HfZrO4 [Pc], C on O's site next to Ga on Hf's site, polar orthorhombic phase, Hf and Zr in alternate (001) planes, charge 0, spin 1/2, on the O site with 2 Hf and 1 Zr at a mean 2.11 Å, about C1 symmetry, nucleus: O with 1 C at 1.44 Å, 1 Hf at 2.11 Å and 2 Zr at 2.24 to 2.83 Å, 1.44 Å from the atom with the most spin | r2SCAN on HSE06 geometries (remark: this charge is never the stable one) | quadrupole coupling eQVzz/h of ¹⁷O: -7.40 MHz | net spin on the atom (in its Voronoi cell): 0.072 electrons